According to r2SCAN, Hf₂Zr₂CrFeAl₆ in P3̄m1 has a largest site-resolved magnetic moment of 2.98 μB, a magnetization of 0.06 T, a magnitude of the spin polarisation of the Fermi-level density of states of 46 % and a ferromagnetic stabilization energy relative to the lowest competing magnetic order of -61.6 meV per magnetic atom.
According to PBEsol, the titanium manganese tin germanide Ti₂Mn₄SnGe in P4/mmm has a largest site-resolved magnetic moment of 1.17 μB, a magnetization of 0.44 T, a magnitude of the spin polarisation of the Fermi-level density of states of 92 % and a ferromagnetic stabilization energy relative to the lowest competing magnetic order of 33 meV per magnetic atom.